Simulation summary

PBEsol ΔSCF on r2SCAN+rVV10 geometries predicts that a surface Si atom (bonded to 3 N, and to O of the adsorbate; 2.1 Å below the adsorbate-free surface's top heavy atom) beside reacted O2 (split into O (on N) and O (on Si)) on amorphous Si<sub>3</sub>N<sub>4</sub> terminated with 4.3 F and 4.3 NH per nm² (adsorbed at a surface density of 0.86 × 10¹⁴ per cm²) (remark: its lab check passed, but had no case like this; one small patch, and a learned potential made the glass; the surface is metastable, as it has a lower form; other products may be lower) has a core-level Si 2p3/2 binding energy (from the vacuum level of the adsorbate-free surface, calibrated to one measured line) of 106.55 eV and a core-level Si 2p3/2 binding-energy shift (relative to the substrate's own line) of -0.31 eV.